With rev-vdW-DF2, we obtain for a neutral Ti vacancy in TiMoSeTe3 in P3m1 (24-atom cell) an average outward breathing displacement of the defect's nearest neighbours of 0.074 angstrom and a max. displacement of host atoms of 0.248 angstrom.
With DFT-PBEsol, we obtain for a neutral Re-on-W antisite (Re(W)) in cubic W3Re in No. 223 (32 atoms/cell) an average outward breathing displacement of the defect's nearest neighbours of -0.004 angstrom and a max. displacement of host atoms of 0.007 angstrom.